Calculated properties

Formula & Space group & Functional & Remark & Result \\
\hline
Ba2Pd3In6 & P-62m & r2SCAN & - & enthalpy of formation -0.58 eV/atom \\
Y4SiAsTe2 & P2/m & r²SCAN+rVV10 & - & width of the photon-energy range with hyperbolic dispersion 0.06 eV; mean ε2 over 800–2500 nm (interband only, no Drude term) 1.9 \\
Ca4AlTi3Si4O19F & P-1 & r2SCAN & - & electron DOS mass m_de 3.4 m_0; N_c at 300 K 1.6e+20 cm⁻³; energy distance from the lowest conduction band to the next 0.02 eV; m_h 8.3 m_0; m_dh* 7.7 m_0; VB effective density of states at 300 K 5.4e+20 cm⁻³ \\
FeV(PO4)2 & P2_1/m & HSE06 & - & calculated lowest direct bandgap 2.34 eV \\
Cs3B3O4(OH)4·2H2O & Cmc2_1 & r2SCAN & - & number of electrons in occupied 5p states per Cs atom 5.9; DOS-weighted average of E − E_VBM over occupied Cs 5p states -6.59 eV; number of electrons in occupied 1s states per H atom 0.4; DOS-weighted average of E − E_VBM over occupied H 1s states -6.70 eV; number of electrons in occupied 2p states per B atom 1.1; DOS-weighted average of E − E_VBM over occupied B 2p states -5.03 eV \\
La3YPt8 & R3m & r2SCAN & - & mean Bader atomic volume of lanthanum 19.5 Å^3; mean Bader atomic volume of yttrium 14.9 Å^3; mean Bader atomic volume of platinum 20.3 Å^3 \\
ZnAs & Pbca & r2SCAN & - & stiffness matrix element C11 125 GPa; stiffness matrix element C12 47.8 GPa; stiffness matrix element C13 42.1 GPa; stiffness matrix element C22 146 GPa; stiffness matrix element C23 37.6 GPa; stiffness matrix element C33 130 GPa \\
Ba2PmPaS6 & P2_1/c & r²SCAN+rVV10 & - & m_h* (14° from a) 3.4 m_0; hole effective mass along the b axis 4.3 m_0; m* of holes at 14° from the normal to (001) 4.4 m_0 \\
CaTi4(AsO4)6 & R-3 & r2SCAN & - & NN As–O separation 1.68 angstrom; NN Ti–O separation 1.87 angstrom; NN Ca–O separation 2.42 angstrom \\
RbKSnCl4 & I4mm & r²SCAN+rVV10 & - & number of electrons in occupied 4p states per Rb atom 6.0; DOS-weighted average of E − E_VBM over occupied Rb 4p states -11.67 eV; number of electrons in occupied 3p states per K atom 6.0; DOS-weighted average of E − E_VBM over occupied K 3p states -14.50 eV; number of electrons in occupied 5s states per Sn atom 1.9; DOS-weighted average of E − E_VBM over occupied Sn 5s states -5.62 eV \\
TiIrSi & Pnma & r2SCAN & metallic, and in good metals electrons carry most of the heat & κ_el at 300 K from the Wiedemann–Franz relation 4.7 W/m·K; bulk-to-shear modulus ratio 2.02; longitudinal sound velocity v_L 6.04 km s⁻¹; transverse speed of sound 3.30 km s⁻¹; average speed of sound 3.68 km s⁻¹; Debye characteristic temperature 450 K; minimum phonon thermal conductivity 1.2 W/m·K \\
ZrPd2Au6 & C2/m & r2SCAN & - & stiffness matrix element C11 191 GPa; stiffness matrix element C12 145 GPa; stiffness matrix element C13 131 GPa; stiffness matrix element C22 201 GPa; stiffness matrix element C23 140 GPa; stiffness matrix element C33 194 GPa \\
GdPdIn & P-62m & r2SCAN & - & G-modulus 32.9 GPa; Young's modulus 88.3 GPa; Poisson's ratio 0.34; density 9.44 g/cc; incompressibility K 92.3 GPa; universal anisotropic index 0.99 \\
Cr2(PO4)I & P2_1/c & r²SCAN+U shifted to the HSE06 gap & - & refractive index at 589 nm in a direction 3° from the a axis 1.91; principal refractive index at 589 nm (3° from b) 1.99; n (λ = 589 nm, E nearly ⊥ ab) 2.03 \\
Sn3Bi2Sb6 & R-3m & r²SCAN+rVV10 & - & Im ε_inter at ħω = 0.5 eV 131; Im ε_inter at ħω = 0.75 eV 130; Im ε_inter at ħω = 1 eV 118; Im ε_inter at ħω = 1.25 eV 102; Im ε_inter at ħω = 1.5 eV 64; Im ε_inter at ħω = 2 eV 29 \\
ZrI2Br & Ama2 & r²SCAN+rVV10 & - & absolute value of eQV_zz/h at the bromine nucleus 79.6 MHz; highest pure quadrupole resonance frequency of bromine 42.5 MHz \\